First-principles data

formula	case	functional	remark	log10 of the reaction probability per collision from the gas (300 °C, if the layer doesn't block it)
splitting of chemisorbed HBr into bromine and hydrogen adatoms on Mo(110) pre-covered by bromine at 6.2 atoms/nm²	slab area 1.12 × 10⁻¹⁴ cm² per cell	harmonic transition-state theory on r2SCAN+rVV10//rev-vdW-DF2	the same calculation in rev-vdW-DF2 missed its lab check on clean surfaces' barriers; any barrier to entering the layer is left out; the saddle is mainly another motion than the bond's breaking	0.0
formation of NH2* and H* from NH3* on the Ru(0001) slab with Cp preadsorbed at a surface density of 1.9 nm⁻²	slab area 1.59 × 10⁻¹⁴ cm² per cell	harmonic transition-state theory on optB88-vdW//rev-vdW-DF2	the same calculation in rev-vdW-DF2 missed its lab check on clean surfaces' barriers; any barrier to entering the layer is left out	-4.1
reaction Rh(cod)(Cp)* → Rh(cyclo[CH2CH2CHCHCH2CHCHCH])(Cp)* + H* on Rh(111) precovered with 5.1 H per nm²	1.57 nm² cell, cod: 1,5-cyclooctadiene	harmonic transition-state theory on RPBE//rev-vdW-DF2	any barrier to entering the layer is left out; may be too fast, as any rise to the separated fragments isn't counted	-14.1